RPA@r²SCAN predicts that rhombohedral TaInO₂ in R-3m, no. 166 has a formation energy per atom of -1.75 eV per atom.

rSCAN predicts that monoclinic PbZn₃TeSe₃ in Pm, no. 6 (remark: doubtful: it includes the strain energy of another functional's geometry) has a formation energy per atom of -0.61 eV per atom.

rVV10 predicts that monoclinic Mg₃Sn₂ZnO₆ in Pm, no. 6 has a formation energy per atom of -2.07 eV per atom.

optB88-vdW predicts that rhombohedral Y₂ScAlS₆ in R3, no. 146 has a formation energy per atom of -2.04 eV per atom.

r²SCAN+D3(BJ)-ATM gives monoclinic Ca₂ZrTiO₆ in C2/m, no. 12 a formation energy per atom of -3.53 eV per atom.

r2SCAN meta-GGA predicts that tetragonal Hf₂WN₃ in I4/mmm, no. 139 has a formation energy per atom of -1.22 eV per atom.

r2SCAN meta-GGA gives rhombohedral ordered GaP₀.₇₅As₀.₂₅ in R-3m, no. 166 a formation energy per atom of -0.04 eV per atom.

r2SCAN meta-GGA predicts that HfSnSi2CGe3 in Cm has a formation energy per atom of 0.22 eV per atom.

r2SCAN meta-GGA predicts that Sr8CoIrAu2 in I4/mmm (remark: doubtful: the cell isn't fully relaxed) has a formation energy per atom of -0.19 eV per atom.

PET-OMat-S+D3(BJ) (machine-learned potential) gives monoclinic ScInSb₂Se₆ in Pm, no. 6 a formation energy per atom of -0.69 eV per atom.

r2SCAN meta-GGA predicts that tetragonal Ga₃Al₄P₇ in I-4m2, no. 119 has a formation energy per atom of -0.65 eV per atom.

OFR2 gives hexagonal Zr₆PtSb₂ in P-62m, no. 189 a formation energy per atom of -0.78 eV per atom.

RPA@r²SCAN predicts that A15 V₃Al (remark: doubtful: it includes the strain energy of another functional's geometry) has a formation energy per atom of -0.14 eV per atom.

PET-OMat-S (machine-learned potential) gives tetragonal TaNi₂Ga in P4/mmm, no. 123 a formation energy per atom of -0.30 eV per atom.

HSE06 hybrid DFT predicts that orthorhombic ZrNbB₄ in Pmma, no. 51 (2/2 SL) (remark: doubtful: it includes the strain energy of another functional's geometry) has a formation energy per atom of -0.95 eV per atom.

r²SCAN+SOC gives tetragonal NbCu₂Al₃ in P4/mmm, no. 123 a formation energy per atom of -0.25 eV per atom.

GGA-PBEsol gives tetragonal BaMgPt₂In in I-4m2, no. 119 a formation energy per atom of -0.71 eV per atom.

GGA-PBEsol gives monoclinic LiAg₂Ga₃O₆ in C2/m, no. 12 a formation energy per atom of -1.47 eV per atom.

HSE06 hybrid DFT predicts that triclinic Cd₂SnSiAsSb₃ in P1, no. 1 has a formation energy per atom of -0.07 eV per atom.

DFT-LDA predicts that trigonal Sn₂TiS₂Se₄ in P3m1, no. 156 (remark: doubtful: it includes the strain energy of another functional's geometry) has a formation energy per atom of -0.63 eV per atom.

r2SCAN meta-GGA gives HfPtAu2 in P4/mmm a formation energy per atom of -0.42 eV per atom.

HSE06 hybrid DFT predicts that Mg4Pt2GaSi in P-6m2 has a formation energy per atom of -0.74 eV per atom.

r²SCAN+SOC predicts that cubic AuCu₄In in F-43m, no. 216 has a formation energy per atom of -0.03 eV per atom.

r2SCAN meta-GGA predicts that monoclinic FrInS₂ in C2/c, no. 15 has a formation energy per atom of -1.13 eV per atom.

SevenNet-l3i5 (machine-learned potential) predicts that RbCd2BO3Br2 in R32 has a formation energy per atom of -1.65 eV per atom.

GGA-PBEsol predicts that trigonal Sc₂InGa₃N₆ in P-3m1, no. 164 has a formation energy per atom of -0.73 eV per atom.

r²SCAN+SOC predicts that TiMo2Ru in I4/mmm has a formation energy per atom of -0.25 eV per atom.

SevenNet-0 (machine-learned potential) gives Si3GeN4O2 in P1 a formation energy per atom of -1.41 eV per atom.

HSE06 hybrid DFT gives tetragonal Pd₂AuZn₃ in P4/mmm, no. 123 a formation energy per atom of -0.56 eV per atom.

MACE-MPA-0 (machine-learned potential) predicts that hexagonal Ti₄GaSnN₂ in P-6m2, no. 187 has a formation energy per atom of -1.18 eV per atom.

GGA-PBEsol gives tetragonal YAu₄ in I4/mmm, no. 139 a formation energy per atom of -0.53 eV per atom.

GGA-PBEsol gives rhombohedral InBPSb in R3m, no. 160 a formation energy per atom of 0.12 eV per atom.